DFT results

* gas-phase reaction Hf(NiPr2)(OMe)3 → HfH(OMe)3 + iPrN=CMe2: transition-state theory on ωB97M(2)//PBE0-D3(BJ) (remark: not checked against measurements; the saddle lies below the separated products) log10 k∞ (s⁻¹) at 200 °C -5.7, log10 k∞ (s⁻¹) at 300 °C -2.4, log10 k∞ (s⁻¹) at 400 °C 0.0
* a-SiO2 slab with 4.1 surface OH per nm², reaction CHO2* + H2O → HCOOH + OH* at a full inhibitor layer of HCOOH (bound by HCOOH + OH* → CHO2* + H2O; 4.1 per nm²), 1.45 nm² slab cell, gas phase at 10 Pa: transition-state theory on HSE06-D3(BJ)//r²SCAN+rVV10 (remark: r2SCAN+rVV10 missed its lab check on layers' densities and losses; one patch of a glass that a learned potential made; the loss may only thin the layer; the reference surface relaxed to a lower form; the slab has a lower form) log10 of the net turnover frequency in s⁻¹ at 150 °C, neglecting competing reactions 0.9, log10 of the net turnover frequency in s⁻¹ at 250 °C, neglecting competing reactions 0.7, log10 of the net turnover frequency in s⁻¹ at 350 °C, neglecting competing reactions 0.6, log10 of the net turnover frequency in s⁻¹ at 450 °C, neglecting competing reactions 0.6
* gas-phase reaction CH2CNH → CH2CN + H: r²SCAN+rVV10//PBE0-D3(BJ) molar reaction enthalpy at 298 K 287.7 kJ mol⁻¹
* P in place of one Co atom in the top plane of the Co/Si-terminated CoSi2(110) surface: BEEF-vdW on rescaled rev-vdW-DF2 geometries (remark: the same calculation in rev-vdW-DF2 missed its lab check on pure metals) formation energy of substitutional P on the Co site relative to PH3(g) − 3/2 H2(g) and ferromagnetic Co(s) 0.08 eV, ΔE_seg (this site minus the equivalent site at 3.8 Å depth) -1.38 eV
* hydrolytic Si–O scission aided by H3PO4(aq) in the Si(CH3)3-OSiH3 cluster representing a low-k SiCOH dielectric, 1 M etchant, +3 explicit H2O, direct reaction, no adduct formed: B3LYP-D4/C-PCM (remark: this method missed its lab check) rise in G at 25 °C evaluated between the same two points as the ωB97M-V barrier 106.1 kJ mol⁻¹
* gaseous InCl(NMe2)2, name: chlorobis(dimethylamido)indium: ωB97M-V//ωB97X-D3(BJ) energy change of the cation on relaxation from the neutral geometry -0.41 eV
* aqueous scission of the silicon–nitrogen bond in Si(CH3)3-NHSiH3 (a molecular model for SiCN) by HF in the presence of H3O⁺, direct mechanism with no adduct intermediate, 3 additional explicit waters, preformed etchant complex at 1 mol/L: PBE0-D3(BJ)/SMD//B3LYP-D4 (remark: this method missed its lab check; ωB97M-V's Si-N barriers are far below those from measured etch rates) Gibbs free energy of activation ΔG‡ at 25 °C for the greatest climb from the reactants or any previously reached minimum 36.0 kJ mol⁻¹, log10(k_Eyring/s⁻¹) per bond at 25 °C with 1 mol/L pre-associated etchant 6.5
* one F atom replacing one O atom in amorphous In-Ga-Zn oxide (In:Ga:Zn atomic ratio 1:1:4), threefold O site in the pristine host, with Ga at 1.82 Å and Zn at 1.90 and 1.94 Å: HSE06 (remark: a learned potential made the glass; not checked against measurements; one site in one model) (-1/+1) level's depth below the conduction band minimum -0.38 eV
* fluorinated ZnO(10-10) in the wurtzite structure, 11.9×10¹⁴ F/cm², reaction Zn* + 2 F* + Ga(NMe2)3(g) → Zn vacancy + ZnF(NMe2)(g) + GaF(NMe2)2(g) at a top Zn atom (originally bonded to 4 F and 1 O), 1.34 nm² supercell: rev-vdW-DF2//r²SCAN+rVV10 (remark: r2SCAN+rVV10 missed its lab check on which materials etch; the surface is metastable, as it has a lower form) ΔE_overall per atom removed 2.04 eV
* perovskite SrHfO3 with 1 Y for Hf and 1 Nb for Hf in 8 formula units, lowest arrangement found, stress-free, space group P-1, pseudocubic axes a ≤ b ≤ c, single domain at 0 K and fixed strain: PBEsol (remark: the same calculation in r2SCAN+rVV10 missed its lab check) lowest principal value of the static dielectric constant κ 31.4, middle eigenvalue of the static dielectric tensor 43.5, largest principal zero-frequency dielectric constant 55.3
* cubic ruthenium tetroxide: rev-vdW-DF2 top of the phonon spectrum, neglecting LO/TO splitting 951 cm-1, zero-point energy 0.072 eV per atom, molar vibrational entropy at 298 K (per mole of formula units) 136.3 J/(mol K)
* β-Ga2O3:Sb (C2/m) with [Sb] = 1.6×10²¹ cm⁻³ (4.17% of the Ga sites), neutral dopant in a periodic supercell, site coordinated by 6 O, undoped r2SCAN lattice parameters, C_s site symmetry, without SOC: TASK on r²SCAN geometries (remark: not checked against measurements; another form is close in energy, and other methods may prefer it) calculated centre of gravity of the impurity band in the band gap above the top of the valence band 2.67 eV, calculated E_min − E_VBM for the impurity band in the gap 2.41 eV, calculated upper limit of the impurity-induced band of gap states above the valence band maximum (VBM) 2.74 eV, electron filling of the in-gap dopant band 100 %, dopant (Sb) contribution to the in-gap defect band 36 %, contribution from the neighbours of Sb to the impurity band in the band gap 53 %
* *CH3NC(CH3)NCH2 → *CH3NC(CH3)NCH + *H on RuAl(100) (Al-terminated): r²SCAN+rVV10//rev-vdW-DF2 (remark: the same calculation in rev-vdW-DF2 missed its lab check) activation energy from the adsorbed reactant 1.57 eV, E_TS relative to the gas-phase reactant -1.89 eV
* gaseous In(SiH3)2, name: bis(silyl)indium: ωB97X-D3(BJ) distance from central In to ligand Si 2.570 angstrom, angle subtended at In by two Si atoms 125 degrees
* Hf(NMe2)4 adsorbed on Mo(110), with half a layer of O in threefold hollows (2×1), undissociated, 0.89 molecules/nm²: r²SCAN+rVV10 (remark: partly dissociated, with a bond stretched by over 18%; at best metastable, as a reacted form is lower in r2SCAN+rVV10) shortest N-Mo bond length between adsorbate and surface 2.30 angstrom, shortest Hf-O bond length between adsorbate and surface 2.18 angstrom, largest change in Hf–N bond distance upon adsorption 0.417 angstrom, largest change in C–N bond distance upon adsorption 0.043 angstrom, largest change in C–H bond distance upon adsorption -0.010 angstrom
* SiC (silicon carbide) (F-43m, #216), H occupying an interstitial site at an APB on the (110) plane, after shear displacement parallel to the boundary plane, starting from the ideal structure, defect charge q = +1: r2SCAN (remark: not checked against measurements) segregation energy at the lowest-energy site in the fault (negative = bound) -0.840 eV
* neutral complex [Ge(C3H2O4)2(H2O)2] in water, octahedral, singlet, ligand bound by 4 carboxyl O; ligand, in any protonation state: malonate: B3LYP-D4/C-PCM with no outer waters highest normal-mode frequency (harmonic) 3759 cm-1
* pristine Ru(0001), reaction APTES → Si(OEt)2(C3H8N)* + OEt* (APTES = (3-aminopropyl)triethoxysilane), 1.01 nm² slab cell, gas phase at 10 Pa: transition-state theory on rev-vdW-DF2//r²SCAN+rVV10 (remark: this method missed its lab check on sticking probabilities; crowded by its periodic images; the product can fall back, so it assumes a further step that takes 1 s) log10 of the net turnover frequency in s⁻¹ at 150 °C, neglecting competing reactions 4.2, log10 of the net turnover frequency in s⁻¹ at 250 °C, neglecting competing reactions 4.0, log10 of the net turnover frequency in s⁻¹ at 350 °C, neglecting competing reactions 3.6, log10 of the net turnover frequency in s⁻¹ at 450 °C, neglecting competing reactions 1.7
* bare Co(0001) surface, surface Co atom (bonded to H and 9 Co, and to Si of the adsorbate; 0.1 Å above the adsorbate-free surface's top heavy atom; one of 4 alike) beside reacted Si2H6 (split into H4Si2 (on Co) and 2 × H (on Co)), adsorbate coverage of 1.19 per nm²: r²SCAN+rVV10 (remark: other products may be lower) interatomic distance between bonded Co and H atoms 1.66 angstrom, length of the shortest cobalt–cobalt bond 2.40 angstrom, longest Co–Co bond length 2.59 angstrom, Co–Si bond length to the adsorbate 2.29 angstrom
* one absorbed water molecule (undissociated or split into a hydroxyl pair) in an amorphous oxide with cation ratio In:Ga:Zn = 1:4:1, at a site beside a void where it rests at charge 0 as two hydroxyls, with O bonded to Ga at 1.90 Å, Zn at 2.08 Å, In at 2.38 Å, and O bonded to Zn at 1.96 Å, Zn at 2.11 Å, In at 2.28 Å: HSE06 (remark: a learned potential made the glass; not checked against measurements, and a related check on crystals missed; one site in one model; includes a lasting rearrangement of the glass) energy change on splitting the molecule into two hydroxyl groups -0.13 eV
* low-density non-crystalline InGaZnO4 (mass density 5.24 g/cm³), 9 non-hydroxyl O atoms (those within 4 Å of the defect) at interstitial H (charge -1; as a hydroxyl; nearest metals Zn at 2.5 Å, Ga at 2.5 Å, In at 2.6 Å, In at 2.7 Å and Zn at 3.0 Å): r2SCAN (remark: not checked against measurements; a learned potential made the glass; metals trap two of the electrons, and in HSE06 such forms are almost never as stable as charge +1; includes a lasting rearrangement of the glass; without the cell's charged background, about 0.2 eV higher per unit of positive charge) mean initial-state chemical shift in O 1s binding energy with respect to the same sites in the defect-free host -0.01 eV
* dissociation of adsorbed Al(N(CH3)2)2Br into adsorbed Al(N(CH3)2)Br and N(CH3)2 on Al-terminated Al3Ti(110): harmonic transition-state theory on r²SCAN+rVV10//rev-vdW-DF2 (remark: the same calculation in rev-vdW-DF2 missed its lab check on barriers) log10 k_fwd (s⁻¹) at 200 °C 3.8, log10 k_fwd (s⁻¹) at 300 °C 5.5, log10 k_fwd (s⁻¹) at 400 °C 6.6, log₁₀(k_−1/s⁻¹), reverse step, per site with θ = 1 for each reacting adsorbate, T = 300 °C 4.8, common logarithm of the reaction probability per molecule striking the surface from the gas at 300 °C 0.0
* gas-phase DEA channel Os(OH)4 + e⁻ → Os(OH)3 + OH⁻: PBE0-D3(BJ)//ωB97X-D3(BJ) (remark: not checked against measurements; a ground state's spin is unsure) minimum energy thermochemically required for the reaction at 0 K 1.50 eV
* BCl3 on the 2×1 reconstructed Si(100) surface terminated by one F per dimer atom, coverage 0.85 per nm², reacted: split into BFCl2 (with F from the surface, unbound) and Cl (on Si), 1 B-Cl bond opened: rev-vdW-DF2//r²SCAN+rVV10 (remark: not checked against measurements; other products may be lower) reactive chemisorption energy, gas-phase reference (negative = exothermic) -0.65 eV
* La:ZrO2, monoclinic P21/c, with La on 6.25% of cation sites, compensating V_O on 1.56% and uncompensated V_O on 1.56% of O sites, zero pressure, one Zr30La2O62 SQS: HSE06 (remark: not checked against measurements) shortest edge length of the pseudo-cubic unit cell 5.164 angstrom, middle pseudocubic lattice parameter 5.231 angstrom, longest pseudocubic lattice constant 5.337 angstrom
* wurtzite AlN with B on 4.17% of the cation sites, (0001) film at -1% biaxial strain, one quasi-random Al46B2N48 cell: r²SCAN+rVV10 Al effective coordination number 4.0, mean bond length at Al sites 1.876 angstrom, B effective coordination number 4.0, mean bond length at B sites 1.657 angstrom, N effective coordination number 3.9, mean bond length at N sites 1.860 angstrom
* gas-phase electron-impact dissociative ionization e + MoCl4I → MoCl4⁺ + I + 2e: B2GP-PLYP-D3(BJ)//ωB97X-D3(BJ) (remark: not checked against measurements) minimum energy thermochemically required for the reaction at 0 K 9.59 eV
* InP (indium phosphide) (F-43m, #216), relaxed [111] tensile loading at a fixed hydrostatic pressure of −2 GPa, stress and strain measured from equilibrium at that pressure: r2SCAN smallest Christoffel matrix eigenvalue ρv² over all directions at 12.5% tensile strain 16.0 GPa
* AlF adlayer on the Ir(111) surface, supercell area of 1.03 nm²: harmonic free energies on r²SCAN+rVV10//rev-vdW-DF2 (remark: not checked against measurements; rough, and ignores reactions) equilibrium θ under AlF (10 Pa, 200 °C) 14.5 per nm², equilibrium θ under AlF (10 Pa, 300 °C) 14.5 per nm², equilibrium θ under AlF (10 Pa, 400 °C) 14.5 per nm²
* dissociative attachment of a free electron to ZrFCl2 (gas phase, products ZrFCl⁻ and Cl): B2GP-PLYP-D3(BJ)//ωB97X-D3(BJ) (remark: not checked against measurements; a ground state's spin is unsure) minimum energy thermochemically required for the reaction at 0 K 4.07 eV
* amorphous oxide of In and Zn in the atomic ratio 1:1, Zn atom (neighbours O at 1.94, 1.94, 2.03, 2.25 and 2.27 Å; nearest metal Zn at 2.94 Å; 2.42 Å from the defect) at interstitial H (charge +1; as a hydroxyl; nearest metals Zn at 2.4 Å, In at 2.5 Å, Zn at 2.6 Å, In at 2.6 Å and In at 2.7 Å): LAK on r²SCAN geometries (remark: such values missed their lab check; a learned potential made the glass) zinc-67 quadrupolar coupling C_Q -23.1 MHz, asymmetry parameter of the nuclear quadrupole interaction 0.79
* tetragonal zirconia, Mn atom occupying a Zr lattice site: r²SCAN with HSE06 band edges (remark: less sure for a partly filled d or f shell; the host's gap may be too narrow; this method missed its lab check) (0/+1) level relative to the valence band maximum 1.29 eV, donor ionization energy (0/+1) 4.42 eV, acceptor ionization energy (-1/0) 2.57 eV, (-1/0) level's depth below the conduction band minimum 3.14 eV, (-2/-1) level relative to the valence band maximum 2.96 eV, (-2/-1) level's depth below the conduction band minimum 2.75 eV